DFT results

compound  system  theory  greatest force pulling the Mo back [eV/Å]  rise of the Mo at the greatest force [Å]  angle of its flight from the normal (as the Mo comes clear) [degrees]  kinetic energy of its lateral motion (as the Mo comes clear) [eV]  kinetic energy of the slab (as the Mo comes clear) [eV]  largest displacement in the slab (as the Mo comes clear) [Å]
initially clean Mo(110) with 3.6 S atoms added per nm²  recoil ejection of Mo from the surface, out-of-plane outward kick to Mo, recoil energy 8.081 eV, surface bonds 10 Mo-Mo and 1 Mo-S, 1.68 Å below the highest atom, 0.84 nm² cell, T 0 K, one MD run  r2SCAN molecular dynamics  3.22  0.74  9  0.01  0.33  0.34